a-InGaZnO (In:Ga:Zn = 1:3:2), O atom (bonded to 3 Ga; 2.85 Å from the defect) at an O vacancy holding two H (charge +2; as one H on metal and a hydroxyl; the missing O was bonded to 1 In, 1 Ga and 2 Zn; nearest metals Ga at 1.7 Å, Zn at 2.1 Å, Zn at 2.3 Å, In at 2.8 Å and Ga at 3.5 Å) | DFT (r2SCAN) (remark: such values missed their lab check; a learned potential made the glass) | quadrupole coupling C_Q of ¹⁷O: 6.23 MHz | field-gradient asymmetry η: 0.41
amorphous InGaZnO4 of low density (4.75 g/cm³), O atom (bonded to 1 In and 2 Ga at 1.81 to 2.05 Å), defect-free, quenched sample 1 | HSE06 on r2SCAN geometries (remark: such values missed their lab check; a learned potential made the glass) | quadrupole coupling C_Q of ¹⁷O: 4.57 MHz
non-crystalline Ga2O3, O atom (bonded to 3 Ga; 3.84 Å from the defect) at interstitial H (charge -1; as a hydroxyl; nearest metals Ga at 2.4 Å, Ga at 2.7 Å, Ga at 3.6 Å, Ga at 3.7 Å and Ga at 3.7 Å) | LAK on r2SCAN geometries (remark: such values missed their lab check; a learned potential made the glass; metals trap two of the electrons, and in HSE06 such forms are almost never as stable as charge +1) | quadrupole coupling C_Q of ¹⁷O: 4.97 MHz
a-InGaZnO (In:Ga:Zn = 2:1:1), O atom (bonded to 2 In, 1 Ga and 1 Zn at 1.88 to 2.21 Å), defect-free, quenched sample 4 | HSE06 on r2SCAN geometries (remark: such values missed their lab check; a learned potential made the glass) | quadrupole coupling C_Q of ¹⁷O: 3.21 MHz
a-InGaZnO (In:Ga:Zn = 5:1:3), O atom (bonded to 2 In and 1 Zn; 3.32 Å from the defect) at an O vacancy (charge +2; the missing O was bonded to 1 Ga and 2 Zn; nearest metals Zn at 2.4 Å, Ga at 2.5 Å, Zn at 2.7 Å, Zn at 3.0 Å and Zn at 3.4 Å) | LAK on r2SCAN geometries (remark: such values missed their lab check; a learned potential made the glass; includes a lasting rearrangement of the glass) | quadrupole coupling C_Q of ¹⁷O: 5.16 MHz
a-InGaZnO (In:Ga:Zn = 5:1:6), O atom (of a hydroxyl; neighbours Zn at 1.99 Å (which has 4 O), In at 2.28 Å (6 O), In at 2.38 Å (4 O); H at 0.975 Å; 0.97 Å from the defect) at interstitial H (charge -1; as a hydroxyl; nearest metals Zn at 2.4 Å, In at 2.6 Å, In at 2.8 Å, In at 2.9 Å and In at 3.1 Å) | HSE06 on r2SCAN geometries (remark: such values missed their lab check; a learned potential made the glass; metals trap two of the electrons, and in HSE06 such forms are almost never as stable as charge +1; includes a lasting rearrangement of the glass) | quadrupole coupling C_Q of ¹⁷O: -5.44 MHz | field-gradient asymmetry η: 0.60
a-InGaZnO (In:Ga:Zn = 3:1:2), O atom (bonded to 2 In and 1 Ga; to 3 In without the defect; 2.73 Å from the defect) at an O vacancy holding one H (charge -1; as H on metal; the missing O was bonded to 3 In; nearest metals In at 1.5 Å, In at 2.2 Å, Ga at 2.5 Å, In at 2.7 Å and In at 3.5 Å) | HSE06 on r2SCAN geometries (remark: such values missed their lab check; a learned potential made the glass; it may ionize in a larger cell; metals trap two of the electrons, and in HSE06 such forms are almost never as stable as charge +1; includes a lasting rearrangement of the glass) | quadrupole coupling C_Q of ¹⁷O: 4.32 MHz
a-InGaZnO (In:Ga:Zn = 4:1:1), O atom (bonded to 2 In and 2 Zn at 2.04 to 2.28 Å), defect-free, quenched sample 1 | LAK on r2SCAN geometries (remark: such values missed their lab check; a learned potential made the glass) | quadrupole coupling C_Q of ¹⁷O: 1.65 MHz